First-principles data

formula & space group & case & method & volume per atom [Å3/atom] \\
\hline
TiMo2TaS8 & P-6m2 & - & rev-vdW-DF2 & 18.5 \\
Ti$_{6}$NiAl & Pm$\bar{3}$ & under biaxial strain of -0.5% in the (001) plane & PBEsol & 15.2 \\